DFT results

clean Ni(111) surface, surface Ni atom (bonded to H and 9 Ni, and to N of the adsorbate; 0.2 Å above the adsorbate-free surface's top heavy atom) beside the adsorbed product of the step NH3 → NH2* + H* (NH3 dissociates at a bond to H), adsorbed at a surface density of 1.20 × 10¹⁴ per cm²
functional: r2SCAN ΔSCF on r2SCAN+rVV10 geometries
remark: its calibration, in a metal, may not carry over; the product may have lower forms; about the mean of a spin-split line
Ni 2p3/2 BE (vs. EF, one-point calibration to experiment): 852.28 eV

clean W(110) surface, Ni atom (in C3NiO3; bonded to 3 C, and to 3 W of the surface) of the adsorbed product of the step Ni(CO)4 → Ni(CO)3* + CO*, adsorbed at a surface density of 0.88 × 10¹⁴ per cm²
functional: PBEsol ΔSCF on r2SCAN+rVV10 geometries
remark: its lab check passed, but had no case like this; its calibration, in a metal, may not carry over; the product may have lower forms; less sure for a transition metal in a compound
Ni 2p3/2 BE (vs. EF, one-point calibration to experiment): 853.47 eV